hybrid DFT (HSE06) run on monoclinic W3Ta2MoAl2 in Pm finished: formation energy = -0.18 eV/atom
r2SCAN+D3(BJ) run on monoclinic C3Br5AuClN in P21/m finished: formation energy = 0.06 eV/atom